DFT results

formula  symmetry  system  theory  remark  result
monoclinic hafnium oxide  P2_1/c  interstitial ruthenium, total magnetization (μB): 1 for q = +3, 2 for q = +2  DD-r2SCAN  a lower electronic state was found; the spin is unsure; the host also self-traps holes; such values missed their lab check  classical (Franck-Condon) emission energy for radiative hole capture at charge +2 0.80 eV; vertical photoionization energy for hole emission from charge state +3 4.39 eV
InGaZnO4  P2/m  Os on Ga's site, with its cations ordered, net spin 2 μB at charge +3 and 1 μB at charge +2  DD-r2SCAN  such values missed their lab check  Eem^vert (e⁻ capture, initial q = +3) 1.52 eV; E_opt (vertical), electron photoionization to the conduction band from charge +2 3.49 eV; classical (Franck-Condon) emission energy for radiative hole capture at charge +2 0.59 eV; vertical photoionization energy for hole emission from charge state +3 2.57 eV
gallium nitride  -  pair made of substitutional silicon on the gallium site and a nitrogen vacancy, total magnetic moment 1 μB for q = +3 and 0 μB for q = +2, metastable configuration at q = +3  r2SCAN  one charge is never the lowest (negative U); the pair isn't bound at some charges; one charge would lose its carrier to a band; such energies were too low in their lab check  Eem^vert (e⁻ capture, initial q = +3) 1.95 eV; vertical photoionization energy for hole emission from charge state +3 0.41 eV
β-silicon nitride  P6_3/m  substitutional osmium on the silicon site, total magnetization (μB): 0 for q = -2, 1 for q = -3  DD-r2SCAN  one charge is never the lowest (negative U); the spin is unsure; such values missed their lab check  Eem^vert (e⁻ capture, initial q = -2) 1.39 eV; E_opt (vertical), electron photoionization to the conduction band from charge -3 3.63 eV; classical (Franck-Condon) emission energy for radiative hole capture at charge -3 3.33 eV; vertical photoionization energy for hole emission from charge state -2 5.56 eV
diamond cubic Si  Fd-3m  Y on Si's site, net spin 1 μB at charge 0 and 0 μB at charge -1  DD-r2SCAN  such values missed their lab check  Eem^vert (e⁻ capture, initial q = 0) 0.44 eV; E_opt (vertical), electron photoionization to the conduction band from charge -1 0.73 eV; classical (Franck-Condon) emission energy for radiative hole capture at charge -1 0.42 eV; vertical photoionization energy for hole emission from charge state 0 0.71 eV
β-Ga2O3  C2/m  vacancy of O next to interstitial H, on the O site with 3 Ga neighbours at a mean 1.91 Å, net spin 1 μB at charge +2 and 0 μB at charge +1, in a metastable form at charge +2  HSE06  one charge is never the lowest (negative U); the pair isn't bound at some charges; such energies were too low in their lab check  Eem^vert (e⁻ capture, initial q = +2) 2.73 eV
quartz (silica)  P3_221  pair made of interstitial hydrogen and the oxygen self-interstitial, total magnetic moment 0 μB for q = +1 and 1 μB for q = 0, metastable configuration at q = 0  HSE06  a lower electronic state was found; such energies were too low in their lab check  Eem^vert (e⁻ capture, initial q = +1) 0.33 eV; vertical photoionization energy for hole emission from charge state +1 7.49 eV
diamond-cubic Ge  Fd-3m  N on Ge's site next to Si on Ge's site, net spin 1 μB at charge 0 and 0 μB at charge -1  HSE06  such energies were too low in their lab check  Eem^vert (e⁻ capture, initial q = 0) 0.20 eV; vertical photoionization energy for hole emission from charge state 0 0.60 eV
m-zirconia  -  substitutional tellurium on the oxygen site, O site type: 3 × Zr at mean 2.09 Å, spin polarization 0 μB at q = +2 and 1 μB at q = +1, metastable minimum used for q = +1  r2SCAN  it has rearranged away from the named sites; one charge is never the lowest (negative U); the host also self-traps holes; such energies were too low in their lab check  classical (Franck-Condon) emission energy for radiative hole capture at charge +1 1.16 eV; vertical photoionization energy for hole emission from charge state +2 3.98 eV
4H-silicon carbide  P6_3mc  interstitial rhodium, total magnetic moment 2 μB for q = +1 and 1 μB for q = 0, metastable configuration at q = +1  HSE06  such energies were too low in their lab check  Eem^vert (e⁻ capture, initial q = +1) 1.63 eV; E_opt (vertical), electron photoionization to the conduction band from charge 0 2.77 eV; classical (Franck-Condon) emission energy for radiative hole capture at charge 0 0.37 eV; vertical photoionization energy for hole emission from charge state +1 1.51 eV